## Ti3MnRh2 (space group P4/mmm), neutral vacancy on the titanium sublattice (8-fold site), 24-atom cell
PBEsol results
electronic density of states near the Fermi level (within about 0.4 eV): 0.518 states/eV per atom

## Ti6PtTe2 (space group P-62m), (10-10) facet, 6.2 Å film
r2SCAN results
work function: 3.72 eV

## Al4NPAs2 (space group I-42m)
WC results
electron band mass: 0.19 m0

## Ta3V7Ge6 (space group P-62m), neutral tantalum-on-vanadium antisite defect (5-fold site), 32-atom cell
HSE06 results
electronic density of states near the Fermi level (within about 0.4 eV): 0.410 states/eV per atom

## CoRu2PtNi3 (space group Imm2)
HISS results
net spin moment: 1.30 μB/atom

## CoNiZnGe (space group F-43m), (110) facet, 8.1 Å film
r2SCAN+rVV10 results
electronic density of states near the Fermi level (within about 0.2 eV): 0.415 states/eV per atom
spin polarisation of the electronic states near the Fermi level: 3.72 %
largest on-site spin moment: 1.519 Bohr magnetons

## Sc3HfPt12 (space group P4/mmm), neutral vacancy on the scandium sublattice (site 1 of 2), 32-atom cell
rMS-RPBEl results
electronic density of states near the Fermi level (within about 0.4 eV): 0.639 states/eV per atom

## AuSi7C8 (space group Cm), close pair
AM05 results
remark: doubtful: it includes the strain energy of another functional's geometry
pairwise interaction energy ΔE_int (positive = repulsive): -1.588 eV

## LaAuOS (space group Cmme), neutral vacancy on the oxygen sublattice, 32-atom cell
HSE06 results
calculated widest band gap in the vicinity of the Fermi level: 0.690 eV
calculated E_gap (HOMO-LUMO): 0.000 eV
largest on-site spin moment: 0.043 Bohr magnetons

## CoNiCu6 (space group P3m1)
r2SCAN results
electronic density of states near the Fermi level (within about 0.2 eV): 0.475 states/eV per atom
spin polarisation of the electronic states near the Fermi level: -29.65 %
largest on-site spin moment: 1.936 Bohr magnetons

## Cs2NiBr5 (space group I4mm), (100) surface, 18.8 Å film
vdW-DF-C09 results
remark: doubtful: it includes the strain energy of another functional's geometry
surface formation energy: 0.26 J m-2

## Ca2Ag2AlGa5 (space group Amm2)
PET-MAD-S 1.6 (machine-learned potential) results
Hill-averaged shear modulus GH: 24.35 GPa
E_Hill: 64.34 GPa
highest Γ-point phonon frequency of the simulation cell: 331.9 cm^-1
energy relative to the composition-weighted average of CaAgGa3 and CaAgAl3 in their I4mm forms: 19.39 meV atom⁻¹
isotropic Poisson ratio (VRH): 0.321
polycrystalline P-wave velocity: 4.097 km/s